HSE06 on r2SCAN geometries predicts that a Ga atom (bonded to 4 O; 3.99 Å from the defect) at an O vacancy holding one H (charge +1; as H on metal; the missing O was bonded to 3 Ga; nearest metals Ga at 1.6 Å, Ga at 2.2 Å, Ga at 2.7 Å, Zn at 3.2 Å and Ga at 3.5 Å) in a-Ga-Zn-O (cation ratio Ga:Zn = 2:1) (remark: such values missed their lab check; a learned potential made the glass) has a ⁷¹Ga quadrupolar coupling constant C_Q of 24.2 MHz.
optB88-vdW//rev-vdW-DF2 predicts that the gas-to-solid reaction forming one MoSi2(s) from Mo(PF3)6(g) and 2 SiH4(g), with 6 PF3(g) and 4 H2(g) as by-products (remark: this method missed its lab check, putting depositions too far uphill) has a Gibbs reaction energy at 200 °C, all gases at 1 bar each of -3.66 eV, a Gibbs reaction energy at 300 °C, all gases at 1 bar each of -4.68 eV and a Gibbs reaction energy at 400 °C, all gases at 1 bar each of -5.70 eV.
r2SCAN+rVV10 gives antipolar orthorhombic Pbca HfO2 with 3.12% uncompensated O vacancies on the O sites (clamped to the polar phase's (001) plane at -2% biaxial strain, in its own lowest orientation, Hf32O62 cell) an ECN(Hf) of 6.6, a mean bond distance of Hf to its bonded neighbours of 2.132 Å, an ECN(O) of 3.4 and a mean bond distance of O to its bonded neighbours of 2.130 Å.
rev-vdW-DF2 predicts that the reaction Al(C2H5)* + H* → Al* + C2H6* on Al-terminated Ni2Al3(10-11) (remark: this method missed its lab check) has a barrier height from the separately adsorbed reactants of 1.67 eV.
HSE06 predicts that wurtzite ZnO co-doped with Na (16.7% of cation sites) and In (16.7% of cation sites) (stress-free, one quasi-random Zn32Na8In8O48 cell) (remark: not checked against measurements) has a basal-plane static dielectric constant at fixed strain of 8.86 and a static dielectric tensor component ε_33 at fixed strain of 9.78.
harmonic transition-state theory on r2SCAN+rVV10//rev-vdW-DF2 predicts that CH3CH2I* → CH2CH2I* + H* on Ru(0001) precovered with 2.9 PF3/nm² (1.02 nm² cell) (remark: the same calculation in rev-vdW-DF2 missed its lab check on clean surfaces' barriers; any barrier to entering the layer is left out) has a log10(reaction probability per collision from the gas) at 300 °C, site blocking by the layer ignored of 0.0.
r2SCAN on r2SCAN+rVV10 geometries predicts that a C atom (bonded to 3 H and F) of intact adsorbed CH3F on amorphous HfO2 with 6.7 OH groups/nm² (coverage 0.84 per nm²) (remark: one small patch, and a learned potential made the glass) has a Q_Bader of C (ground state) of 0.48 e.
r²SCAN predicts that the Mn_Co-O_i pair in cobalt (No. 225) (108-site supercell, 1.84 Å apart, sharing 3 host neighbours, O beside 3 Co) has a shortest O-Co interatomic distance of 1.80 Å.
HSE06 ΔSCF on r2SCAN+rVV10 geometries gives a surface Al atom (bonded to 2 F and 3 O, and to C of the adsorbate; 0.8 Å below the adsorbate-free surface's top heavy atom) beside reacted CH2 (turned into CH2F (with F from the slab, on Al)) on fluorinated (0001) surface of α-Al2O3 with a bridging F density of 15.3 nm⁻² (coverage 0.73 per nm²) (remark: its lab check passed, but had no case like this; other products may be lower) an Al 2p3/2 binding energy shift relative to the substrate peak of -0.13 eV.
HSE06 predicts that an added O atom (bonded to 1 O at 1.46 Å and 3 Al at 2.05 to 2.12 Å; 2.9 Å into the amorphous Al2O3 from the interface) at interstitial O (charge 0; 2.9 Å into the amorphous Al2O3 from the interface) in a stack of a-Al2O3 on a-InGa3Zn2O8 (remark: one small model of the interface; includes a wider rearrangement of the stack) has an O IAO charge (ground state) of -0.45 e.
DD-r2SCAN predicts that the C_Si-Hf_Si complex in β-silicon nitride (net spin 0 μB at charge -2 and 1 μB at charge -3) (remark: it has rearranged away from the named sites) has a configuration-coordinate difference ΔQ between the q = -2 and q = -3 equilibrium geometries of 1.25 amu^½ Å and a largest shift in atomic position between the relaxed -2 and -3 charge states of 0.14 Å.
r²SCAN predicts that Hf_Zn with added H near the a-Al2O3/a-InGaZn4O7 interface (2.3 Å into the amorphous InGaZn4O7 from interface 1) (remark: one site in one model; one charge is only metastable; its depth differs with its charge; not checked against measurements) has a (+3/+2) charge transition level above the a-InGaZn4O7 VBM of 3.85 eV.
a mean-field microkinetic model on RPBE//rev-vdW-DF2 (worse than guessing on published processes) predicts that thermal ALD of ScSi on Sc/Si-terminated ScSi(010) (axes c < a < b) from ScCp2Cl, then SiH2I2 (doses: 10 Pa for 2 s then 100 Pa for 10 s, with 5 s purges) (remark: this model missed its lab check; the model has no silicide that is richer in Si; the model has no sink for the precursor's carbon, so any that stays limits growth; some by-products' volatility is assumed; no growth of ScSi; that may be false, as this functional puts deposition too far uphill) has a net Sc deposition per ALD cycle at 100 °C of 0.00 atoms/nm², a net Sc deposition per ALD cycle at 200 °C of 0.00 atoms/nm², a net Sc deposition per ALD cycle at 300 °C of 0.0063 atoms/nm² and a net Sc deposition per ALD cycle at 400 °C of 0.011 atoms/nm².
HSE06 on r2SCAN geometries gives interstitial hydrogen at the 30° Shockley partial with an arsenic core in aluminum arsenide (No. 216) (Burgers vector 1/6⟨112⟩, line along ⟨110⟩, glide plane (111), core structure: glide set, with its core atoms paired along the line, one defect per 16.1 Å of line) (remark: the same calculation in r2SCAN missed its lab check in Si; includes the potential of a charged line, which depends on the cell) a segregation energy to the dislocation for charge state -1, sign chosen so that positive means attraction of 1.37 eV and a segregation energy to the dislocation for charge state +1, sign chosen so that positive means attraction of 0.14 eV.
HSE06 gives an As vacancy near the interface of Al2O3 on As-terminated In0.5Ga0.5As(001) (1.1 Å into the In0.5Ga0.5As from interface 1, the upper As-terminated (001) face of In0.5Ga0.5As against Al2O3, at a site bonded to 1 Al + 1 Ga + 1 In) (remark: one site in one model; one charge is only metastable; not converged with the cell's size; this method missed its lab check) a (+2/+1) charge transition level above the a-Al2O3 VBM of 3.86 eV and an E_c − E(+2/+1), amorphous Al2O3 of 1.58 eV.
rev-vdW-DF2 gives the reaction Ti(CH3)2Cp2* → Ti(CH3)Cp2* + CH3* on Si-terminated C54-TiSi2(111) precovered with 8.8 Cl per nm² (1.82 nm² cell) (remark: this method missed its lab check on clean surfaces' barriers; the surface itself rearranges; the layer rearranges into a lower form than its reference; the barrier may be far too high, as the path may not begin at the reactant's lowest pose; counts from the reactant's rearranged layer; the top may be too high, as its layer is in a higher form than the reactant's; may include a further rebuilding of the surface; no saddle, and the path may rise further) a forward barrier on the proposed reaction coordinate, measured from the adsorbed reactant of 0.61 eV.
r2SCAN+rVV10 on rev-vdW-DF2 geometries gives an ordered monolayer of the sulfonic acid C18H38O3S (R-SO3H → RSO3* + H*, R = octadecyl, H* on a surface anion) on bare tetragonal SrTiO3(001), TiO2-ended (3.3 molecules per nm², 1 per cell) (remark: this kind of calculation missed its lab check; such changes were mostly too negative) a work function change upon coating (vacuum level shift, no band bending) of -1.11 eV.
harmonic transition-state theory on RPBE//rev-vdW-DF2 gives the reaction of adsorbed MoO2I2 with adsorbed Zn to give adsorbed MoO2I and adsorbed ZnI on Mo(110) pre-covered with 14.3 Zn atoms per nm² (1.12 nm² cell) (remark: an adsorbed state may be short-lived; it may split as it lands; no saddle, as the path falls straight to the products; may be too fast, as any rise to the separated fragments isn't counted) a log10 of the site-normalized forward rate constant in s⁻¹ at unit coverages, 200 °C of 13.0, a log10 of the site-normalized forward rate constant in s⁻¹ at unit coverages, 300 °C of 13.1 and a log10 of the site-normalized forward rate constant in s⁻¹ at unit coverages, 400 °C of 13.1.
RPBE predicts that Cu_Si at the CoSi2(111)/Ti(0001) coincidence interface (Si-terminated CoSi2) (one solute atom per 0.86 nm², matched at 7:12 surface cells, rotated by 10.9°, Ti strained by -2.2% and -2.2%) (remark: not checked against measurements; an idealized interface, with no sites tried inside the Ti; the partner has distorted; the interface was relaxed in a higher electronic state) has an energy change on moving the solute from a substitutional site in bulk CoSi2 to the most stable segregation site of -0.23 eV.
ωB97M-V//ωB97X-D3(BJ) gives gaseous CrCpF (name: (cyclopentadienyl)fluorochromium) a ground-state 2S + 1 value of 5.
HSE06 gives the v_O defect in IGZO (No. 10) (Ga and Zn ordered in rows, charge +1, spin 1/2, on the O site with 3 In and 1 Zn at a mean 2.12 Å, about Cs symmetry) (remark: this charge is never the stable one) a sum of Ga atomic spin populations of 0.02 electrons, a sum of In atomic spin populations of 0.42 electrons, a sum of O atomic spin populations of 0.45 electrons and a sum of Zn atomic spin populations of 0.11 electrons.
GGA-PBEsol gives Al3 Ir1 (No. 194) (Na3As-type structure, in tension along [0001], other stresses relaxed) a true stress σ at a tensile strain of 1% of 3.28 GPa, a true stress σ at a tensile strain of 2.5% of 7.69 GPa, a true stress σ at a tensile strain of 5% of 13.8 GPa, a true stress σ at a tensile strain of 7.5% of 18.6 GPa, a true stress σ at a tensile strain of 10% of 22.2 GPa and a true stress σ at a tensile strain of 12.5% of 24.6 GPa.
r²SCAN gives the Ta_Mo-v_S complex in 2H-molybdenum disulfide (No. 194) (2H polytype, at the measured lattice, charge -1, atom: Mo with 5 S at 2.38 to 2.40 Å, 2.4 Å from the defect) (remark: the vacancy's electrons may be shared out unevenly) a QTAIM atomic charge of Mo in the ground state of 1.00 e and a Δq_Bader(Mo) relative to the pristine bulk of -0.24 e.
RPBE on r2SCAN geometries predicts that Ru-site Pt in amorphous Ru50Zr50 (mean over sites) (remark: not checked against measurements; a learned potential made the glass) has a substitutional defect formation energy (bulk Pt and bulk Ru reservoirs) of -1.31 eV.
RPBE//r2SCAN+rVV10 gives the reaction Ga* + 3 F* + 2 Si(CH3)3(OCH3)(g) → Ga vacancy + GaF(OCH3)2(g) + 2 SiF(CH3)3(g) at a top Ga atom (originally bonded to 6 F) on GaF3(01-12) surface at a six-coordinate site (2.01 nm² cell) (remark: r2SCAN+rVV10 missed its lab check on which materials etch) an overall reaction energy per atom removed of 1.40 eV.
LAK ΔSCF on r2SCAN geometries gives an O atom (neighbours Ga at 1.83 Å (which has 4 O), Ga at 1.92 Å (5 O), In at 2.14 Å (5 O); 2.6 Å from the defect) at an O vacancy holding one H (charge +1; as H on metal; the missing O was bonded to 1 In and 2 Ga; nearest metals Ga at 2.0 Å, In at 2.1 Å, Ga at 3.0 Å, Ga at 3.1 Å and Ga at 3.6 Å) in a-In-Ga-O (cation ratio In:Ga = 1:5) (remark: not checked against measurements; a learned potential made the glass; without the cell's charged background, about 0.2 eV higher per unit of positive charge) an O 1s XPS binding energy shift vs. the mean over O atoms in the defect-free film of 0.51 eV.
r2SCAN+rVV10 predicts that CH4 on an otherwise clean Nb(110) surface (coverage 0.81 per nm², intact) has a closest nonbonded contact between adsorbate H and surface Nb of 2.73 Å and a maximum change in C–H bond length upon adsorption of 0.010 Å.
ωB97M-V/C-PCM//B3LYP-D4 gives the Si(CH3)(OH)2-OH + H2O reaction (aqueous, H3PO4-assisted, Si-O cleavage, low-k OSG cluster model) (3 further explicit waters, etchant at 1 mol/L, associative path) (remark: this method missed its lab check) an activation free energy at 25 °C (largest rise from the reactants or any earlier minimum) of 89.7 kJ/mol and a log10(k_Eyring/s⁻¹) per bond at 25 °C with 1 mol/L etchant of -2.9.
LAK on r2SCAN geometries gives hafnium-doped GeO2 in the rutile (P42/mnm) structure (Hf on 2.08% of Ge sites, 7.5×10²⁰ Hf atoms per cm³) (periodic array of neutral dopants, at the undoped r2SCAN lattice, no spin-orbit coupling) (remark: not checked against measurements) a scattering potential of the dopant for conduction electrons (product of cell volume and r.m.s. matrix element, wave vector change 0.62 Å⁻¹, 1.07 eV from the band edge) of 17 eV Å³.
RPBE on rescaled rev-vdW-DF2 geometries predicts that a layer of atomic N on the (111) facet of Cu (9.9 N atoms/nm²) (remark: the same calculation in rev-vdW-DF2 missed its lab check on pure metals; the layer reconstructs the surface, and other reconstructions may be lower; metastable, as a structure with two adatoms bonded lies lower) has an average N adsorption energy referenced to gaseous NH3 less 3/2 H2, negative if exothermic of 3.00 eV.
DD-RSH-CAM gives the P_i defect in zinc-blende cadmium telluride (No. 216) (remark: a lower state may be missing; spin-orbit coupling matters here, and is left out; a charge may not be stable; this method missed its lab check) a (1+/3+) charge transition level above the VBM of 0.17 eV, a (1+/3+) charge transition level below the CBM of 1.79 eV, a (0/1+) charge transition level above the VBM of 1.11 eV, a donor ionization energy (0/1+) of 0.85 eV, an acceptor ionization energy (1-/0) of 1.28 eV and a (1-/0) charge transition level below the CBM of 0.68 eV.
r2SCAN+rVV10 gives a shorted capacitor of polar (Pca21) Hf0.5Zr0.5O2 (001) between Ta(110) electrodes (8 cation planes thick, ordered alloy, bcc Ta strained to fit the film, abrupt single-domain model, polarization counted from cubic fluorite, polarized from bottom to top, with one O moved from the film's outermost layer into the electrode at the bottom interface, one per 79 Å², neutral cell) (remark: this method missed its lab check) an energy cost of moving the O atom from the film into the electrode of 0.88 eV.